Relaxed structures from a DFT study of these cases:
- a Ge dangling bond (backed by two Ge and one Si) with N in place of the Ge near the interface of SiO2 on relaxed Si0.25Ge0.75(001)
- a Ge dangling bond (backed by two Ge and one Si) near the interface of SiO2 on relaxed Si0.25Ge0.75(001)

They can include metastable forms and reference structures, such as a clean host or a free molecule. Learned potentials proposed many of the starting structures, and made any amorphous part.

A periodic cell (Ge69H3NO72Si66), relaxed in r2SCAN:
211
Lattice="11.2212 0 0 0 11.2212 0 0.0683 0.5976 30.4881" pbc="T T T"
O 10.481 5.572 0.041
Si 5.259 10.954 0.006
O 11.028 0.354 0.341
O 3.715 0.022 0.491
Ge 1.613 7.384 0.484
O 5.554 9.425 0.501
Si 4.802 4.643 0.65
Si 6.636 6.31 0.697
Si 9.908 10.437 0.721
Si 0.927 1.465 0.81
Si 9.601 4.465 0.848
N 6.338 0.868 0.861
Si 5.866 8.34 1.694
Ge 7.961 0.208 1.818
Si 2.739 0.348 1.8
Ge 5.659 2.536 1.75
Ge 2.876 5.709 1.838
Ge 11.183 8.649 1.911
Ge 10.992 3.009 2.097
Ge 8.25 5.669 2.306
Ge 4.237 7.212 3.219
Ge 1.507 9.977 3.247
Ge 1.403 4.364 3.324
Ge 6.987 9.771 3.321
Ge 4.106 1.528 3.354
Ge 9.526 1.546 3.376
Ge 9.793 7.221 3.389
Ge 6.933 4.024 3.461
Ge 11.146 0.099 4.638
Si 2.78 2.977 4.744
Ge 5.512 5.65 4.686
Si 2.841 8.565 4.691
Ge 5.521 11.234 4.697
Ge 11.198 5.751 4.753
Si 8.442 8.575 4.801
Si 8.366 2.884 4.944
Ge 1.347 1.547 6.066
Si 4.135 4.327 6.149
Ge 7.003 7.096 6.071
Ge 1.422 7.183 6.101
Si 4.151 9.903 6.134
Si 9.815 9.945 6.14
Ge 6.943 1.437 6.17
Si 9.799 4.331 6.158
Ge 5.546 2.921 7.53
Ge 11.198 2.946 7.533
Ge 2.783 5.741 7.539
Ge 8.409 5.724 7.537
Ge 5.579 8.524 7.497
Ge 11.212 8.566 7.537
Ge 2.769 11.334 7.501
Ge 8.421 11.305 7.556
Ge 4.147 1.539 8.973
Ge 9.8 1.538 8.972
Ge 1.396 4.322 8.972
Ge 7.009 4.298 8.962
Ge 4.183 7.155 8.965
Ge 9.787 7.16 8.971
Ge 1.409 9.938 8.989
Ge 7.008 9.9 8.959
Si 8.437 2.942 10.363
Si 2.807 2.964 10.375
Ge 5.578 5.72 10.364
Ge 11.182 5.712 10.377
Si 2.825 8.558 10.379
Si 8.399 8.555 10.369
Ge 5.597 11.339 10.366
Ge 11.209 11.348 10.402
Ge 1.42 7.129 11.745
Si 4.211 9.936 11.745
Si 9.771 9.932 11.725
Ge 1.434 1.585 11.784
Ge 7.048 1.569 11.766
Si 4.18 4.335 11.753
Si 9.794 4.301 11.762
Ge 7 7.155 11.755
Ge 8.403 5.705 13.129
Ge 11.157 8.528 13.079
Ge 2.889 11.372 13.143
Ge 5.632 3.03 13.152
Ge 11.223 2.989 13.208
Ge 2.808 5.694 13.197
Ge 5.569 8.554 13.182
Ge 8.457 11.345 13.173
Ge 1.374 9.946 14.411
Ge 9.813 7.07 14.545
Ge 4.322 1.591 14.585
Ge 9.826 1.582 14.628
Ge 4.131 7.165 14.634
Ge 7.063 9.907 14.582
Ge 1.435 4.321 14.726
Ge 6.984 4.448 14.672
Si 8.501 8.519 15.929
Si 2.656 8.586 15.905
Si 8.421 3.015 15.977
Ge 0.083 11.343 15.959
Ge 5.749 11.363 16.014
Si 2.882 2.869 16.064
Ge 11.23 5.806 16.124
Ge 5.574 5.918 16.154
Ge 3.759 10.356 17.039
Si 10.31 9.499 17.1
Si 2.04 0.86 17.153
Si 0.832 7.822 17.242
Si 7.233 1.55 17.351
Si 4.291 4.289 17.402
Ge 9.9 4.201 17.485
Si 7.077 7.395 17.46
H 10.925 3.157 17.957
O 8.472 0.905 18.254
O 7.764 6.285 18.424
O 3.363 5.094 18.538
O 6.529 8.563 18.497
H 3.961 9.98 18.505
Si 5.576 2.66 18.58
O 9.898 9.916 18.645
O 1.88 0.828 18.818
O 1.035 7.699 18.889
O 4.397 1.585 18.986
Si 8.906 5.492 19.248
Si 9.056 11.098 19.364
Si 2.969 1.593 19.748
O 0.955 5.223 19.68
Si 2.451 4.647 19.805
O 9.985 6.581 19.806
O 2.355 3.064 19.891
O 6.204 3.182 19.983
Si 0.368 6.703 19.98
Si 6.695 9.204 19.982
O 7.739 10.435 20.047
O 10.053 0.64 20.414
O 8.183 4.804 20.535
O 5.247 9.733 20.518
Si 6.741 4.262 21.043
O 5.646 5.449 21.123
O 7.208 8.08 21.052
O 3.233 1.016 21.219
O 3.047 5.16 21.207
O 4.04 7.546 21.316
O 0.747 7.182 21.471
Si 4.283 6.014 21.768
Si 4.465 9.039 21.769
Si 10.614 11.499 21.907
O 10.115 9.971 22.084
O 3.159 9.858 22.232
O 0.995 11.505 22.24
Si 2.611 11.38 22.428
O 6.899 3.506 22.451
Si 6.994 8.091 22.663
O 9.894 1.272 22.953
O 5.584 8.868 22.957
Si 0.592 6.957 23.061
O 6.959 6.578 23.215
O 11.159 5.525 23.409
O 4.268 5.891 23.383
O 8.194 8.819 23.429
Si 9.745 9.208 23.449
O 10.767 8.007 23.669
O 2.008 7.14 23.811
O 3.198 0.666 23.855
Si 6.649 3.1 23.994
O 5.266 2.296 24.179
O 9.871 3.527 24.226
Si 9.408 2.004 24.31
O 7.797 2.045 24.436
Si 3.26 6.427 24.539
Si 10.201 5.035 24.616
Si 7.256 6.014 24.71
O 9.931 10.186 24.68
O 6.674 4.499 24.842
O 8.867 5.93 24.834
Si 4.12 1.451 24.948
O 2.758 5.157 25.395
O 4.015 7.506 25.483
O 10.041 1.306 25.635
O 3.146 2.538 25.642
O 6.606 7.089 25.762
Si 10.449 10.99 25.938
O 11.002 5.075 26.009
O 4.77 11.716 26.107
O 0.833 10.817 26.153
Si 3.189 3.963 26.386
Si 5.269 7.714 26.501
O 4.657 4.271 26.978
O 5.31 9.275 27.002
O 9.721 10.352 27.238
Si 4.657 10.736 27.424
Si 10.729 5.06 27.59
Si 1.544 11.066 27.602
O 2.211 3.89 27.65
O 3.057 10.54 27.659
O 5.062 6.772 27.807
O 1.372 1.417 27.87
O 9.216 5.552 27.92
O 10.959 3.561 28.192
Si 5.242 5.196 28.157
O 0.563 6.105 28.249
O 6.784 4.728 28.296
Si 1.21 2.908 28.428
Si 10.339 9.785 28.618
O 0.681 10.246 28.704
O 10.341 8.187 28.802
O 5.282 11.39 28.814
Si 8.056 5.381 29.034
Si 0.137 7.09 29.466
O 4.474 4.955 29.563
O 7.519 6.777 29.716
O 9.446 10.431 29.794
O 1.57 2.869 29.996
O 8.637 4.407 30.215
H 2.707 9.007 30.481

A periodic cell (Ge69H3NO72Si66, charge +1, net moment 1 μB), relaxed in r2SCAN:
211
Lattice="11.2212 0 0 0 11.2212 0 0.0683 0.5976 30.4881" pbc="T T T"
O 10.483 5.566 0.036
O 11.027 0.354 0.343
O 3.713 0.015 0.49
Ge 1.609 7.377 0.457
O 5.55 9.417 0.5
Si 4.795 4.635 0.635
Si 6.638 6.295 0.686
Si 9.907 10.432 0.702
Si 0.925 1.466 0.807
Si 9.601 4.457 0.829
N 6.335 0.859 0.857
Ge 5.656 2.527 1.733
Si 5.864 8.331 1.688
Ge 7.955 0.2 1.804
Si 2.74 0.339 1.797
Ge 2.868 5.702 1.819
Ge 11.181 8.64 1.889
Ge 10.983 3.007 2.101
Ge 8.255 5.66 2.3
Ge 4.226 7.203 3.204
Ge 1.5 9.966 3.232
Ge 4.107 1.526 3.345
Ge 1.401 4.359 3.312
Ge 6.989 9.762 3.311
Ge 9.514 1.541 3.363
Ge 6.934 4.013 3.442
Ge 9.793 7.216 3.372
Ge 11.143 0.093 4.63
Si 2.779 2.971 4.74
Ge 5.509 5.649 4.677
Ge 11.197 5.747 4.75
Si 2.838 8.559 4.686
Ge 5.523 11.23 4.692
Si 8.438 8.566 4.798
Si 8.359 2.878 4.945
Ge 1.345 1.541 6.055
Si 4.135 4.321 6.137
Si 9.796 4.325 6.145
Ge 7.001 7.088 6.062
Ge 1.422 7.177 6.091
Si 4.151 9.898 6.121
Si 9.814 9.937 6.128
Ge 6.94 1.429 6.164
Ge 5.542 2.917 7.535
Ge 11.196 2.938 7.534
Ge 2.784 5.736 7.541
Ge 8.405 5.717 7.541
Ge 5.578 8.518 7.5
Ge 11.21 8.56 7.539
Ge 2.769 11.329 7.502
Ge 8.421 11.294 7.56
Ge 4.145 1.531 8.97
Ge 9.796 1.532 8.967
Ge 1.396 4.316 8.965
Ge 7.007 4.291 8.96
Ge 4.181 7.15 8.961
Ge 9.785 7.153 8.965
Ge 1.408 9.932 8.983
Ge 7.005 9.894 8.956
Si 8.434 2.933 10.373
Si 2.803 2.957 10.383
Ge 5.577 5.715 10.375
Ge 11.183 5.707 10.384
Si 8.396 8.546 10.377
Si 2.822 8.552 10.387
Ge 5.596 11.333 10.376
Ge 11.209 11.343 10.409
Ge 1.419 7.121 11.748
Si 4.208 9.928 11.747
Si 9.769 9.927 11.725
Ge 1.431 1.577 11.787
Ge 7.044 1.562 11.771
Si 4.178 4.327 11.756
Si 9.793 4.295 11.763
Ge 6.998 7.15 11.76
Ge 8.402 5.698 13.139
Ge 11.155 8.521 13.09
Ge 5.63 3.025 13.165
Ge 11.221 2.982 13.219
Ge 2.805 5.687 13.209
Ge 5.565 8.548 13.194
Ge 8.456 11.338 13.184
Ge 2.887 11.365 13.153
Ge 1.374 9.939 14.416
Ge 4.32 1.582 14.593
Ge 9.825 1.574 14.638
Ge 9.811 7.063 14.552
Ge 4.128 7.158 14.643
Ge 7.061 9.9 14.589
Ge 1.432 4.314 14.736
Ge 6.983 4.443 14.682
Si 8.497 8.51 15.936
Si 2.653 8.58 15.914
Si 8.421 3.012 15.987
Ge 0.083 11.333 15.967
Ge 5.747 11.356 16.024
Si 2.882 2.86 16.072
Ge 11.224 5.798 16.136
Ge 5.573 5.912 16.165
Si 10.305 9.491 17.108
Ge 3.758 10.347 17.05
Si 2.041 0.851 17.163
Si 0.829 7.816 17.251
Si 7.232 1.545 17.358
Si 4.29 4.283 17.41
Ge 9.898 4.193 17.501
Si 7.074 7.391 17.474
H 10.926 3.146 17.957
O 8.478 0.896 18.244
O 7.764 6.276 18.424
O 3.359 5.095 18.533
O 6.528 8.56 18.504
H 3.963 9.965 18.512
Si 5.573 2.653 18.591
O 9.888 9.906 18.648
O 1.879 0.819 18.822
O 1.034 7.695 18.892
O 4.395 1.575 18.989
Si 8.903 5.49 19.263
Si 9.052 11.094 19.367
O 0.952 5.218 19.671
Si 2.966 1.589 19.755
Si 2.449 4.645 19.803
O 9.984 6.58 19.807
O 2.355 3.061 19.876
O 6.204 3.182 19.986
Si 0.368 6.697 19.985
Si 6.689 9.206 19.991
O 7.728 10.442 20.042
O 10.053 0.636 20.408
O 8.18 4.802 20.544
O 5.238 9.731 20.518
Si 6.736 4.261 21.053
O 5.643 5.45 21.126
O 7.209 8.088 21.06
O 3.225 1.018 21.226
O 3.047 5.155 21.203
O 4.034 7.544 21.315
O 0.755 7.17 21.473
Si 4.278 6.014 21.769
Si 4.455 9.037 21.772
Si 10.606 11.49 21.904
O 10.111 9.958 22.07
O 3.148 9.855 22.229
O 0.985 11.505 22.243
Si 2.6 11.376 22.433
O 6.889 3.501 22.457
Si 6.989 8.099 22.673
O 9.868 1.254 22.946
O 5.574 8.869 22.96
Si 0.588 6.947 23.063
O 6.961 6.584 23.219
O 11.169 5.508 23.41
O 4.259 5.891 23.383
O 8.183 8.84 23.44
Si 9.742 9.203 23.441
O 10.741 7.982 23.652
O 1.999 7.145 23.821
O 3.189 0.66 23.858
Si 6.639 3.098 24.001
O 5.251 2.301 24.188
O 9.852 3.517 24.198
Si 9.392 1.995 24.3
O 7.782 2.036 24.442
Si 3.253 6.426 24.541
Si 10.196 5.017 24.605
Si 7.259 6.012 24.711
O 9.971 10.181 24.664
O 6.672 4.499 24.845
O 8.871 5.922 24.833
Si 4.108 1.448 24.95
O 2.748 5.154 25.394
O 4.015 7.498 25.487
O 10.037 1.305 25.625
O 3.128 2.528 25.649
O 6.611 7.084 25.768
Si 10.458 10.993 25.927
O 10.994 5.03 26.003
O 4.759 11.711 26.108
O 0.842 10.835 26.159
Si 3.177 3.957 26.381
Si 5.27 7.708 26.5
O 4.648 4.263 26.971
O 5.311 9.268 27.005
O 9.724 10.345 27.221
Si 4.654 10.728 27.419
Si 10.722 5.039 27.579
Si 1.548 11.061 27.61
O 2.206 3.89 27.654
O 3.057 10.528 27.674
O 5.064 6.765 27.809
O 1.383 1.408 27.908
O 9.21 5.534 27.914
Si 5.234 5.187 28.146
O 10.957 3.552 28.209
O 0.55 6.099 28.231
O 6.772 4.71 28.3
Si 1.213 2.907 28.436
Si 10.333 9.78 28.601
O 0.676 10.231 28.703
O 10.323 8.182 28.801
O 5.283 11.384 28.812
Si 8.049 5.366 29.022
Si 0.124 7.083 29.444
O 4.465 4.947 29.556
O 7.518 6.764 29.711
O 9.441 10.434 29.778
O 1.572 2.884 30.01
O 8.632 4.397 30.212
H 2.71 9.002 30.474
Si 5.323 11.541 30.482

A periodic cell (Ge69H3NO72Si66, charge -2), relaxed in r2SCAN:
211
Lattice="11.2212 0 0 0 11.2212 0 0.0683 0.5976 30.4881" pbc="T T T"
O 10.459 5.61 0.144
N 6.663 0.21 0.342
O 3.822 0.061 0.429
O 11.108 0.307 0.352
Ge 1.624 7.412 0.539
O 5.125 9.116 0.482
Si 0.977 1.454 0.804
Si 4.837 4.713 0.809
Si 6.671 6.32 0.767
Si 9.998 10.385 0.769
Si 9.615 4.446 0.924
Ge 7.913 11.237 1.594
Si 2.89 0.444 1.736
Si 5.774 8.289 1.733
Ge 5.958 2.842 1.855
Ge 2.886 5.762 1.875
Ge 0.046 8.695 1.987
Ge 11.022 2.976 2.129
Ge 8.286 5.701 2.371
Ge 9.441 1.527 3.307
Ge 4.249 1.717 3.265
Ge 1.41 4.389 3.331
Ge 4.214 7.234 3.318
Ge 6.95 9.799 3.297
Ge 1.587 10.11 3.256
Ge 9.82 7.28 3.412
Ge 6.872 4.256 3.653
Ge 11.144 0.2 4.621
Ge 5.53 0.11 4.654
Si 2.823 3.012 4.73
Si 2.852 8.664 4.725
Ge 11.21 5.79 4.765
Si 8.429 8.639 4.799
Si 8.383 2.96 4.92
Ge 5.517 5.822 4.867
Ge 1.369 1.615 6.066
Ge 1.431 7.241 6.105
Si 4.188 10.002 6.139
Si 9.83 10.011 6.121
Ge 6.967 1.502 6.153
Si 4.132 4.381 6.182
Si 9.806 4.377 6.169
Ge 7.023 7.232 6.174
Ge 2.782 0.182 7.505
Ge 5.559 2.966 7.536
Ge 11.216 3.005 7.54
Ge 11.207 8.617 7.532
Ge 8.434 11.365 7.549
Ge 2.779 5.795 7.56
Ge 8.422 5.777 7.558
Ge 5.593 8.652 7.553
Ge 4.157 1.593 8.988
Ge 9.811 1.595 8.971
Ge 7.018 4.343 8.971
Ge 1.396 4.379 8.995
Ge 4.192 7.22 8.967
Ge 9.794 7.213 8.986
Ge 1.419 9.987 8.979
Ge 7.026 9.993 9.001
Si 2.813 3.016 10.387
Si 8.443 2.986 10.375
Ge 5.581 5.768 10.363
Ge 11.18 5.762 10.397
Si 2.827 8.606 10.383
Si 8.404 8.608 10.384
Ge 5.603 11.41 10.399
Ge 11.213 11.391 10.397
Si 9.782 9.978 11.733
Ge 1.437 1.624 11.784
Ge 7.055 1.622 11.79
Si 9.794 4.345 11.774
Si 4.187 4.384 11.76
Ge 1.425 7.174 11.752
Ge 7.003 7.194 11.758
Si 4.214 9.981 11.752
Ge 8.398 5.74 13.141
Ge 11.16 8.565 13.085
Ge 2.883 11.405 13.147
Ge 11.223 3.022 13.211
Ge 5.632 3.076 13.163
Ge 2.806 5.733 13.201
Ge 5.567 8.586 13.183
Ge 8.46 11.382 13.179
Ge 1.374 9.974 14.421
Ge 9.817 7.104 14.547
Ge 4.322 1.621 14.581
Ge 9.828 1.612 14.633
Ge 4.127 7.199 14.637
Ge 7.069 9.93 14.577
Ge 1.435 4.351 14.725
Ge 6.98 4.477 14.688
Si 8.499 8.542 15.934
Si 2.651 8.609 15.918
Si 8.415 3.031 15.986
Ge 0.074 11.365 15.966
Ge 5.746 11.378 16.001
Si 2.873 2.886 16.061
Ge 11.23 5.833 16.127
Ge 5.558 5.94 16.157
Ge 3.759 10.38 17.039
Si 2.034 0.873 17.147
Si 10.307 9.52 17.111
Si 7.219 1.554 17.343
Si 0.828 7.841 17.258
Si 4.272 4.304 17.395
Si 7.063 7.406 17.443
Ge 9.894 4.223 17.482
H 10.914 3.183 17.972
O 8.429 0.908 18.294
O 7.747 6.302 18.42
Si 5.562 2.671 18.55
O 3.322 5.079 18.541
O 6.509 8.574 18.482
H 3.961 10.018 18.51
O 9.894 9.936 18.661
O 1.867 0.819 18.815
O 1.031 7.707 18.91
O 4.377 1.615 18.992
Si 8.893 5.512 19.236
Si 9.03 11.095 19.385
Si 2.948 1.589 19.747
O 0.914 5.22 19.68
Si 2.405 4.629 19.797
O 9.963 6.609 19.8
O 2.302 3.046 19.906
O 6.242 3.167 19.939
Si 0.345 6.708 19.984
Si 6.68 9.177 19.977
O 7.732 10.398 20.073
O 10.012 0.633 20.453
O 8.174 4.828 20.53
O 5.238 9.708 20.524
Si 6.735 4.255 21.008
O 7.172 8.016 21.017
O 5.605 5.412 21.063
O 3.223 0.987 21.206
O 3.002 5.138 21.199
O 4.015 7.512 21.289
O 0.707 7.165 21.487
Si 4.256 5.977 21.736
Si 4.454 8.994 21.761
Si 10.599 11.477 21.931
O 10.086 9.957 22.121
O 3.152 9.819 22.221
O 0.988 11.455 22.206
O 6.888 3.486 22.407
Si 2.599 11.34 22.409
Si 6.972 7.993 22.63
O 5.575 8.789 22.943
O 9.945 1.265 23.003
Si 0.557 6.916 23.076
O 6.928 6.478 23.172
O 4.268 5.831 23.343
O 11.069 5.505 23.4
O 8.195 8.683 23.38
Si 9.714 9.163 23.469
O 10.806 8.023 23.712
O 3.162 0.625 23.837
O 1.986 7.008 23.806
Si 6.62 3.04 23.935
O 5.251 2.208 24.076
O 7.786 2.011 24.369
Si 9.399 1.969 24.355
O 9.912 3.477 24.355
Si 3.246 6.295 24.52
Si 10.182 5.017 24.666
Si 7.205 5.922 24.681
O 9.749 10.141 24.71
O 6.61 4.414 24.811
O 8.809 5.853 24.827
Si 4.15 1.359 24.913
O 2.807 4.986 25.336
O 3.965 7.365 25.481
O 9.925 1.236 25.697
O 3.238 2.425 25.699
O 6.555 6.98 25.723
O 10.999 5.187 26.035
Si 10.334 10.915 25.966
O 4.85 11.583 25.986
O 0.726 10.765 26.066
Si 3.228 3.863 26.422
Si 5.227 7.581 26.485
O 5.286 9.149 26.87
O 4.645 4.207 27.093
O 9.679 10.257 27.281
Si 4.621 10.589 27.288
O 3.001 10.448 27.377
Si 1.509 11.002 27.483
O 2.159 3.82 27.598
Si 10.717 5.037 27.624
O 1.35 1.348 27.795
O 5.039 6.699 27.821
O 9.209 5.537 27.946
O 10.911 3.482 28.078
O 6.796 4.716 28.346
Si 5.239 5.144 28.276
Si 1.157 2.834 28.372
O 0.58 5.978 28.378
Si 10.38 9.692 28.632
O 0.718 10.167 28.616
O 5.168 11.119 28.704
O 10.398 8.092 28.758
Si 8.065 5.379 29.092
Si 0.163 7.041 29.545
O 4.516 4.958 29.698
O 7.526 6.779 29.755
O 1.51 2.841 29.931
O 9.567 10.318 29.851
O 8.688 4.412 30.247
H 2.684 9.018 30.45
Si 5.348 11.255 30.38

A periodic cell (Ge69H3NO72Si66, charge -1, net moment 1 μB), relaxed in r2SCAN:
211
Lattice="11.2212 0 0 0 11.2212 0 0.0683 0.5976 30.4881" pbc="T T T"
O 10.463 5.573 0.062
O 11.032 0.34 0.336
Ge 1.601 7.392 0.521
O 5.466 9.334 0.482
O 3.694 11.212 0.467
Si 4.816 4.638 0.71
Si 6.639 6.296 0.717
N 6.345 0.759 0.789
Si 0.925 1.454 0.815
Si 9.912 10.428 0.751
Si 9.595 4.453 0.868
Ge 5.742 2.545 1.687
Si 5.849 8.313 1.708
Ge 7.949 0.184 1.768
Si 2.755 0.355 1.793
Ge 2.878 5.714 1.835
Ge 11.182 8.664 1.929
Ge 10.99 2.996 2.108
Ge 8.249 5.661 2.328
Ge 4.227 7.207 3.241
Ge 4.15 1.576 3.305
Ge 1.405 4.367 3.322
Ge 6.99 9.774 3.309
Ge 1.511 9.999 3.255
Ge 9.503 1.527 3.364
Ge 9.789 7.226 3.394
Ge 6.879 4.054 3.478
Ge 11.145 0.124 4.642
Si 2.798 2.978 4.728
Ge 5.522 5.687 4.725
Si 2.842 8.582 4.697
Ge 5.519 11.253 4.67
Ge 11.197 5.754 4.751
Si 8.433 8.583 4.804
Si 8.352 2.901 4.922
Ge 1.359 1.563 6.064
Si 4.134 4.339 6.149
Si 9.791 4.334 6.15
Ge 7.001 7.127 6.101
Ge 1.419 7.191 6.098
Si 4.159 9.926 6.128
Si 9.814 9.956 6.134
Ge 6.942 1.447 6.158
Ge 5.546 2.929 7.527
Ge 11.199 2.96 7.526
Ge 2.78 5.749 7.54
Ge 8.41 5.732 7.538
Ge 5.581 8.561 7.509
Ge 11.208 8.575 7.533
Ge 2.776 11.349 7.499
Ge 8.419 11.317 7.552
Ge 4.149 1.55 8.976
Ge 9.801 1.552 8.966
Ge 1.391 4.334 8.975
Ge 7.01 4.305 8.962
Ge 4.182 7.171 8.96
Ge 9.786 7.168 8.972
Ge 1.412 9.948 8.982
Ge 7.008 9.924 8.972
Si 2.806 2.976 10.375
Si 8.437 2.95 10.367
Ge 5.576 5.73 10.359
Ge 11.181 5.724 10.382
Si 2.825 8.568 10.379
Si 8.398 8.566 10.37
Ge 5.599 11.36 10.377
Ge 11.208 11.357 10.395
Ge 1.42 7.139 11.747
Si 4.21 9.947 11.746
Si 9.772 9.942 11.725
Ge 1.432 1.592 11.781
Ge 7.049 1.582 11.776
Si 4.18 4.346 11.753
Si 9.792 4.311 11.765
Ge 6.998 7.162 11.753
Ge 8.399 5.713 13.132
Ge 11.156 8.537 13.08
Ge 2.885 11.379 13.143
Ge 5.631 3.043 13.155
Ge 11.222 2.995 13.208
Ge 2.806 5.703 13.198
Ge 5.567 8.561 13.182
Ge 8.458 11.353 13.175
Ge 1.372 9.953 14.415
Ge 9.811 7.079 14.545
Ge 4.32 1.598 14.583
Ge 9.825 1.588 14.63
Ge 4.128 7.173 14.635
Ge 7.063 9.911 14.581
Ge 1.433 4.327 14.726
Ge 6.98 4.455 14.678
Si 8.499 8.523 15.933
Si 2.652 8.591 15.91
Si 8.417 3.018 15.98
Ge 0.08 11.348 15.963
Ge 5.747 11.366 16.011
Si 2.879 2.872 16.064
Ge 11.228 5.813 16.125
Ge 5.568 5.925 16.157
Ge 3.757 10.361 17.041
Si 10.308 9.504 17.105
Si 2.038 0.862 17.154
Si 0.829 7.826 17.248
Si 7.227 1.55 17.35
Si 4.284 4.293 17.401
Ge 9.895 4.208 17.485
Si 7.07 7.397 17.459
H 10.918 3.166 17.967
O 8.457 0.907 18.272
O 7.755 6.291 18.431
O 3.349 5.088 18.543
O 6.522 8.566 18.499
H 3.958 9.988 18.508
Si 5.571 2.665 18.573
O 9.894 9.922 18.653
O 1.876 0.826 18.821
O 1.031 7.7 18.899
O 4.392 1.594 18.994
Si 8.899 5.497 19.249
Si 9.046 11.096 19.373
O 0.941 5.221 19.686
Si 2.962 1.592 19.752
Si 2.437 4.641 19.806
O 9.976 6.587 19.81
O 2.339 3.059 19.903
O 6.213 3.179 19.973
Si 0.359 6.704 19.984
Si 6.689 9.197 19.986
O 7.736 10.425 20.06
O 10.04 0.636 20.43
O 8.179 4.811 20.54
O 5.243 9.727 20.525
Si 6.737 4.259 21.038
O 7.196 8.064 21.049
O 5.632 5.439 21.113
O 3.228 1.008 21.22
O 3.033 5.156 21.208
O 4.032 7.537 21.315
O 0.732 7.178 21.479
Si 4.273 6.004 21.765
Si 4.459 9.028 21.773
Si 10.607 11.493 21.919
O 10.104 9.967 22.103
O 3.154 9.848 22.234
O 0.99 11.492 22.237
O 6.892 3.498 22.444
Si 2.605 11.37 22.428
Si 6.984 8.066 22.661
O 9.903 1.271 22.972
O 5.579 8.85 22.96
Si 0.579 6.946 23.069
O 6.946 6.552 23.209
O 11.131 5.519 23.409
O 4.263 5.873 23.377
O 8.189 8.785 23.424
Si 9.733 9.196 23.464
O 10.774 8.011 23.686
O 1.999 7.106 23.813
O 3.185 0.656 23.855
Si 6.638 3.084 23.984
O 5.258 2.272 24.158
Si 9.402 1.994 24.329
O 9.875 3.514 24.264
O 7.789 2.033 24.423
Si 3.253 6.394 24.541
Si 10.193 5.03 24.635
Si 7.239 5.992 24.709
O 9.879 10.174 24.699
O 6.656 4.477 24.838
O 8.849 5.912 24.834
Si 4.121 1.429 24.947
O 2.764 5.116 25.388
O 4.001 7.473 25.482
O 10.007 1.288 25.658
O 3.163 2.514 25.658
O 6.589 7.063 25.755
O 11.001 5.105 26.019
Si 10.413 10.969 25.96
O 0.799 10.8 26.141
O 4.781 11.682 26.084
Si 3.195 3.939 26.405
Si 5.253 7.68 26.503
O 4.651 4.255 27.013
O 5.298 9.243 26.974
O 9.7 10.332 27.262
Si 4.641 10.698 27.401
O 2.195 3.873 27.647
Si 10.724 5.057 27.605
O 3.035 10.51 27.597
Si 1.528 11.048 27.584
O 1.367 1.401 27.85
O 5.048 6.751 27.812
O 9.209 5.544 27.923
O 10.945 3.54 28.165
Si 5.236 5.181 28.199
O 6.784 4.726 28.303
O 0.564 6.078 28.285
Si 1.193 2.888 28.423
Si 10.337 9.763 28.64
O 0.677 10.234 28.695
O 10.349 8.163 28.791
O 5.251 11.323 28.79
Si 8.055 5.379 29.05
Si 0.139 7.081 29.496
O 4.483 4.956 29.606
O 7.518 6.775 29.724
O 9.458 10.398 29.823
O 1.55 2.854 29.986
O 8.646 4.4 30.218
H 2.682 9.008 30.475
Si 5.306 11.476 30.478
